Simulation summary

A Ga atom (bonded to 6 O at 1.85 to 2.31 Å) in InGaZnO4 (amorphous, low density, 5.53 g/cm³) (undefected host, quenched structure no. 7) was studied in r2SCAN with semicore states (remark: such values missed their lab check; a learned potential made the glass; the sign means little, as η is near 1), where its ⁷¹Ga quadrupole coupling constant (C_Q) equals 32.9 MHz.